* AlInPSb (11-20) in P3m1, #156, 6.3 Å film: HSE06 surface energy 0.48 J/m2